First-principles data

compound	system	method	remark	⁷¹Ga NMR quadrupolar coupling parameter C_Q [MHz]	asymmetry ηQ of the quadrupole coupling tensor
amorphous GaZnO_x (Ga/Zn = 5/1)	Ga atom (bonded to 4 O; 3.47 Å from the defect) at an O vacancy holding one H (charge -1; as H on metal; the missing O was bonded to 3 Ga; nearest metals Ga at 1.5 Å, Ga at 1.5 Å, Ga at 1.8 Å, Ga at 3.3 Å and Ga at 3.5 Å)	r²SCAN	such values missed their lab check; a learned potential made the glass; metals trap two of the electrons	-16.6	0.87